Simulation summary

- C8H7BrO2Ru (#2), P = 6 GPa: LDA calculated smallest direct gap 2.388 eV